Within r²SCAN molecular dynamics, the recoil ejection of Si(OH) from the surface of Si₀.₅Ge₀.₅(100) terminated with OH on the Si and H on the Ge of every mixed Si–Ge dimer, in an alternating arrangement along the row (outward-normal kick to the whole Si(OH) group, 2 Si-Si and 1 Si-Ge bonds to the surface, Si 2.18 Å below the highest atom, 1.22 nm² cell, 0 K, one trajectory, 8.413 eV recoil) is found to have a maximum restoring force on Si(OH) of 4.56 eV/Å, a Si(OH) rise at max. force of 0.990 Å, an ejection angle from the surface normal as the Si(OH) clears the surface of 39 °, an in-plane COM kinetic energy of the outgoing Si(OH) as it escapes the surface of 0.36 eV, an internal (rotational + vibrational) kinetic energy of the ejected Si(OH) as it comes clear of 0.15 eV and a total kinetic energy of the slab atoms at the moment the Si(OH) comes clear of 0.78 eV.